Mn-doped 2H-MoSe2 (P63/mmc) with 4.17% of Mo sites substituted (6.7×10²⁰ cm⁻³), bulk layered crystal, periodic neutral dopants, undoped r2SCAN+rVV10 lattice, site symmetry mm2, no SOC by r2SCAN on r2SCAN+rVV10 geometries (remark: not checked against measurements; another form is close in energy, and other methods may prefer it) → shift on doping of the fourth-lowest level into which the conduction band edge splits (majority spin) 0.111 eV, spectral weight of the fourth-lowest level into which the conduction band edge splits (majority spin) 19 %, shift on doping of the fifth-lowest level into which the conduction band edge splits (majority spin) 0.246 eV, spectral weight of the fifth-lowest level into which the conduction band edge splits (majority spin) 13 %